Computed values

With ωB97M-V/C-PCM//B3LYP-D4, we obtain for the aqueous cleavage of the Si-N bond of Si(NH2)3-N(SiH3)2 (a cluster model of silicon nitride) by HF with HCl (3 further explicit waters, etchant at 1 mol/L, its parts already together, associative path) (remark: this method missed its lab check; the change with temperature is unreliable; probably overstates the barrier, as another protonated group would leave first; ωB97M-V's Si-N barriers are far below those from measured etch rates) a common logarithm of the transition-state theory (TST) rate per bond per second with 1 molar pre-associated etchant at 80 °C of -0.8.
With r2SCAN-D4/SMD//B3LYP-D4, we obtain for the silicon nitride wet-etch step in which aqueous HF with H3PO4 breaks the Si-N bond of the model cluster Si(OH)3-NHSiH3 (3 extra explicit H2O, [preassociated etchant] = 1 M, associative mechanism) (remark: this method missed its lab check; the change with temperature is unreliable; ωB97M-V's Si-N barriers are far below those from measured etch rates) a common logarithm of the transition-state theory (TST) rate per bond per second with 1 molar pre-associated etchant at 80 °C of 6.0 and a common logarithm of the transition-state theory (TST) rate per bond per second with 1 molar pre-associated etchant at 160 °C of 5.2.
Calculations on the oxidation of the In–As bond in the InAs cluster model In(OH)2(H2O)-AsH2 by Cl2 in aqueous solution (1 M etchant, +3 explicit H2O, multi-step oxidation) with r2SCAN-D4/SMD//B3LYP-D4 (remark: this method missed its lab check; the change with temperature is unreliable; the metal has fewer neighbors than in many solids, so may react far more easily than its film; the metal may hold too few waters; ωB97M-V's barriers on metals are below measured ones) yield a log10 of the Eyring rate constant per bond (s⁻¹) at 80 °C and 1 M etchant of 11.0.
Calculations on the aqueous cleavage of the Si-Si bond of SiH2(SiH3)-SiH3 (a cluster model of silicon) by HO2⁻ (keeping its O-O bond) (3 further explicit waters, etchant at 1 mol/L, associative path) with DLPNO-CCSD(T)/CBS//B3LYP-D4 plus ωB97M-V/SMD solvation (remark: this method missed its lab check; the change with temperature is unreliable; rough, as its top isn't a saddle) yield a log10 of the Eyring rate constant per bond (s⁻¹) at 80 °C and 1 M etchant of 0.8.
Calculations on the aqueous cleavage of the Si-O bond of Si-OH at a corner of the cube Si8O12, whose other corners bear H (a cluster model of SiO2) by HF with H3O⁺ (3 further explicit waters, etchant at 1 mol/L, its parts already together, associative path) with ωB97M-V/C-PCM//B3LYP-D4 (remark: this method missed its lab check; the change with temperature is unreliable) yield a common logarithm of the transition-state theory (TST) rate per bond per second with 1 molar pre-associated etchant at 80 °C of -1.3.
Calculations on the aqueous cleavage of the Si-O bond of SiH2(OH)-OSiH3 (a cluster model of hydrogen silsesquioxane) by acid hydrolysis with H3O⁺ (3 further explicit waters, etchant at 1 mol/L, associative path) with LC-ωPBE-D3(BJ)/SMD//B3LYP-D4 (remark: this method missed its lab check; the change with temperature is unreliable; probably too high, as the hydronium must stay beside the bond) yield a log10 of the Eyring rate constant per bond (s⁻¹) at 80 °C and 1 M etchant of -0.5 and a log10 of the Eyring rate constant per bond (s⁻¹) at 160 °C and 1 M etchant of 0.2.
With DLPNO-CCSD(T)/CBS//B3LYP-D4 plus ωB97M-V/SMD solvation, we obtain for aqueous-phase Si–H hydrolysis by H2O in the Si(SiH3)F2-H cluster model of Si (+3 explicit H2O, pure H2O, associative) (remark: this method missed its lab check; the change with temperature is unreliable) a decadic logarithm of the Eyring–Polanyi rate per bond in s⁻¹ at 80 °C in neat water of 0.5 and a decadic logarithm of the Eyring–Polanyi rate per bond in s⁻¹ at 160 °C in neat water of 1.4.
Calculations on the aqueous cleavage of the Ga-O bond of [Ga(OH)3-OSi(OH)3]⁻ (a cluster model of a silicate of Ga) by H3PO4 (3 further explicit waters, etchant at 1 mol/L, a path on which the metal first binds the new group) with LC-ωPBE-D3(BJ)/SMD//B3LYP-D4 (remark: this method missed its lab check; the change with temperature is unreliable; the metal has fewer neighbors than in many solids, so may react far more easily than its film; the metal may hold too few waters; ωB97M-V's barriers on metals are below measured ones; forms with a further bridge, which can be much lower, were left out) yield a log10 of the Eyring rate constant per bond (s⁻¹) at 80 °C and 1 M etchant of 8.2 and a log10 of the Eyring rate constant per bond (s⁻¹) at 160 °C and 1 M etchant of 8.3.
With LC-ωPBE-D3(BJ)/SMD//B3LYP-D4, we obtain for the aqueous cleavage of the In-O bond of In(OH)2(H2O)-OSi(OH)3 (a cluster model of a silicate of In) by acid hydrolysis with H3O⁺ (3 additional explicit water molecules, 1 M etchant, hydrolysis) (remark: this method missed its lab check; the change with temperature is unreliable; the metal has fewer neighbors than in many solids, so may react far more easily than its film; the metal may hold too few waters; ωB97M-V's barriers on metals are below measured ones; forms with a further bridge, which can be much lower, were left out) a log10 of the Eyring rate constant per bond (s⁻¹) at 80 °C and 1 M etchant of 6.6 and a log10 of the Eyring rate constant per bond (s⁻¹) at 160 °C and 1 M etchant of 7.7.
Calculations on the Si–Si bond-breaking reaction of NH4⁺/F⁻ with Si(SiH3)(OH)2-SiH3, a cluster model for silicon, in water (3 extra explicit H2O, [preassociated etchant] = 1 M, associative mechanism) with ωB97M-V/C-PCM//B3LYP-D4 (remark: this method missed its lab check; the change with temperature is unreliable) yield a common logarithm of the transition-state theory (TST) rate per bond per second with 1 molar pre-associated etchant at 80 °C of 5.7.
With LC-ωPBE-D3(BJ)/SMD//B3LYP-D4, we obtain for the aqueous cleavage of the Ge-Cl bond of Ge(OH)3-Cl by HF with H3O⁺ (3 further explicit waters, etchant at 1 mol/L, its parts already together, associative path) (remark: this method missed its lab check; the change with temperature is unreliable) a common logarithm of the transition-state theory (TST) rate per bond per second with 1 molar pre-associated etchant at 80 °C of 3.3.
With PBE0-D3(BJ)/SMD//B3LYP-D4, we obtain for the aqueous cleavage of the Si-Cl bond of SiCl3-Cl by F⁻ (3 further explicit waters, etchant at 1 mol/L, associative path) (remark: this method missed its lab check; the change with temperature is unreliable; rough, as its top isn't a saddle) a log10 of the Eyring rate constant per bond (s⁻¹) at 80 °C and 1 M etchant of 4.6.
With PBE0-D3(BJ)/SMD//B3LYP-D4, we obtain for aqueous-phase OH⁻ attack cleaving the B–O linkage of a B(OH)2-OSi(OH)3 cluster representing borosilicate glass (3 additional explicit H₂O, etchant at 1 mol L⁻¹, associative reaction path) (remark: this method missed its lab check; the change with temperature is unreliable) a log10 of the Eyring rate constant per bond (s⁻¹) at 80 °C and 1 M etchant of 5.8.
Calculations on Si–O cleavage by HF at SiF2-O in the SiF2O(SiH2O) ring (strained-SiO2 cluster model, aqueous) (3 additional explicit H₂O, etchant at 1 mol L⁻¹, associative reaction path) with DLPNO-CCSD(T)/CBS//B3LYP-D4 plus ωB97M-V/SMD solvation (remark: this method missed its lab check; the change with temperature is unreliable; rough, as its top isn't a saddle) yield a log10 of the Eyring rate constant per bond (s⁻¹) at 80 °C and 1 M etchant of 6.4.
Calculations on the aqueous cleavage of the Si-O bond of Si(CH3)2-O in the ring Si(CH3)2O(SiH2O)2 (a cluster model of a low-k organosilicate) by acid hydrolysis with H3O⁺ (3 further explicit waters, etchant at 1 mol/L, direct path with no adduct) with PBE0-D3(BJ)/SMD//B3LYP-D4 (remark: this method missed its lab check; the change with temperature is unreliable; probably too high, as the hydronium must stay beside the bond) yield a log10 of the Eyring rate constant per bond (s⁻¹) at 80 °C and 1 M etchant of -3.9 and a log10 of the Eyring rate constant per bond (s⁻¹) at 160 °C and 1 M etchant of -2.6.
With LC-ωPBE-D3(BJ)/SMD//B3LYP-D4, we obtain for the wet-etch step in which HF(aq) and H3O⁺(aq) together cleave the Si-O bond of SiF3-OB(OH)2 (model cluster for borosilicate glass) (3 extra explicit H2O, [preassociated etchant] = 1 M, associative mechanism) (remark: this method missed its lab check; the change with temperature is unreliable) a common logarithm of the transition-state theory (TST) rate per bond per second with 1 molar pre-associated etchant at 80 °C of 3.4.
Calculations on H3O⁺-assisted hydrolysis of Ti(OH)3–OTi(OH)3 (a cluster mimicking TiO2) at the Ti–O bond in water (3 additional explicit water molecules, 1 M etchant, hydrolysis) with LC-ωPBE-D3(BJ)/SMD//B3LYP-D4 (remark: this method missed its lab check; the change with temperature is unreliable; the metal has fewer neighbors than in many solids, so may react far more easily than its film; the metal may hold too few waters; ωB97M-V's barriers on metals are below measured ones; forms with a further bridge, which can be much lower, were left out) yield a log10 of the Eyring rate constant per bond (s⁻¹) at 80 °C and 1 M etchant of 4.3 and a log10 of the Eyring rate constant per bond (s⁻¹) at 160 °C and 1 M etchant of 3.7.
Calculations on aqueous Ge–H oxidation of germanium, modeled as a Ge(GeH3)2F-H cluster, with peracetic acid as the oxidant (1 M etchant, +3 explicit H2O, multi-step oxidation) with ωB97M-V/C-PCM//B3LYP-D4 (remark: this method missed its lab check; the change with temperature is unreliable; B3LYP-D4 and ωB97M-V disagree, so the saddle may be misplaced; probably too high, as this functional overestimates saddles with a long O-O bond; ωB97M-V's barriers for Ge and SiGe are far above those from measured etch rates) yield a log10 of the Eyring rate constant per bond (s⁻¹) at 80 °C and 1 M etchant of -7.9.
Calculations on Si-O bond breaking by HF(aq) in SiO2 modeled as a Si(OH)3-OSiH3 cluster (1 further explicit water, etchant at 1 mol/L, associative path) with ωB97M-V/C-PCM//B3LYP-D4 (remark: this method missed its lab check; the change with temperature is unreliable) yield a log10 of the Eyring rate constant per bond (s⁻¹) at 80 °C and 1 M etchant of -0.5.
With r2SCAN-D4/SMD//B3LYP-D4, we obtain for the Si–H oxidation reaction between Si(OH)3-H and H2O2 in water (1 M etchant, +3 explicit H2O, multi-step oxidation) (remark: this method missed its lab check; the change with temperature is unreliable) a log10 of the Eyring rate constant per bond (s⁻¹) at 80 °C and 1 M etchant of 1.5.
Calculations on the aqueous cleavage of the Si-N bond of Si(OSi(OH)3)(OH)2-NHSiH3 (a cluster model of nitride with silica on it) by H3PO4 (3 further explicit waters, etchant at 1 mol/L, associative path) with PBE0-D3(BJ)/SMD//B3LYP-D4 (remark: this method missed its lab check; the change with temperature is unreliable; ωB97M-V's Si-N barriers are far below those from measured etch rates) yield a log10 of the Eyring rate constant per bond (s⁻¹) at 80 °C and 1 M etchant of 7.1 and a log10 of the Eyring rate constant per bond (s⁻¹) at 160 °C and 1 M etchant of 6.0.
With PBE0-D3(BJ)/SMD//B3LYP-D4, we obtain for Ge–H bond scission by HF2⁻(aq) in the SiGe model cluster GeH(SiH3)F–H (3 additional explicit H₂O, etchant at 1 mol L⁻¹, associative reaction path) (remark: this method missed its lab check; the change with temperature is unreliable; ωB97M-V's barriers for Ge and SiGe are far above those from measured etch rates) a log10 of the Eyring rate constant per bond (s⁻¹) at 80 °C and 1 M etchant of -5.6.
Calculations on HF-induced Ti–O bond scission in Ti(OH)3-OSi(OH)3 (a cluster representing titanium silicate) in water (microsolvated by 3 extra waters, 1 mol/L etchant, metal binds the entering ligand first) with LC-ωPBE-D3(BJ)/SMD//B3LYP-D4 (remark: this method missed its lab check; the change with temperature is unreliable; the metal has fewer neighbors than in many solids, so may react far more easily than its film; the metal may hold too few waters; ωB97M-V's barriers on metals are below measured ones; forms with a further bridge, which can be much lower, were left out) yield a log10 of the Eyring rate constant per bond (s⁻¹) at 80 °C and 1 M etchant of 7.9.
Calculations on the aqueous cleavage of the Nb-O bond of NbO(OH)2-ONbO(OH)2 (a cluster model of Nb2O5) by HF with H3O⁺ (3 further explicit waters, etchant at 1 mol/L, its parts already together, a path on which the metal first binds the new group) with ωB97M-V/C-PCM//B3LYP-D4 (remark: this method missed its lab check; the change with temperature is unreliable; the metal has fewer neighbors than in many solids, so may react far more easily than its film; the metal may hold too few waters; ωB97M-V's barriers on metals are below measured ones; forms with a further bridge, which can be much lower, were left out) yield a common logarithm of the transition-state theory (TST) rate per bond per second with 1 molar pre-associated etchant at 80 °C of 7.6.